Ti2Nb2Ru [R-3m]
functional: SCAN
remark: doubtful: it includes the strain energy of another functional's geometry
formation energy referenced to the R-3m phases of Ti4Ru and Nb4Ru: 55.49 meV per atom